Calculated properties

1. Hf$_2$SSe$_5$Ti (Cm, #8), Br-on-Se substitution (site 5 of 5), site fraction 1/15: rVV10 density of states within about 0.4 eV of the Fermi level 0.372 states/eV per atom
2. Rh7Al (Fm-3m), Cu substituting for Rh (next to 2 Al and 10 Rh), 1 in 28: r2SCAN+SOC density of states within about 0.4 eV of the Fermi level 0.947 states/eV per atom
3. iron distannide (FeSn$_2$) (I4/mcm, #140), Nb-on-Fe substitution, 12.5% Nb doping: r2SCAN+rVV10 (remark: not the ground state) density of states within about 0.4 eV of the Fermi level 0.522 states/eV per atom, spin polarisation near the Fermi level -20.45 %, net spin moment of the cell 14.61 μB, largest spin moment on one atom 2.568 μB
4. CHf$_8$N$_7$ (P2/m, #10): r2SCAN+D3(BJ)+SOC density of states within about 0.4 eV of the Fermi level 0.213 states/eV per atom
5. Mg3Y3Au2Al (P31m), Ca substituting for Mg, 1 in 9: DFT (LDA) density of states within about 0.4 eV of the Fermi level 0.661 states/eV per atom
6. AuPt$_3$Zn$_2$ (P4/mmm, #123), neutral O in an interstitial position, supercell of 24 atoms: r2SCAN+rVV10 density of states within about 0.4 eV of the Fermi level 0.338 states/eV per atom
7. MoS$_3$SeTa (P$\bar{3}$m1, #164), neutral S monovacancy (site 1 of 3), supercell of 36 atoms: HISS density of states within about 0.4 eV of the Fermi level 0.293 states/eV per atom
8. CCoCuLa$_2$ (P4/mmm, #123), Ag-on-Cu substitution, site fraction 1/6: DFT-r2SCAN density of states within about 0.4 eV of the Fermi level 0.556 states/eV per atom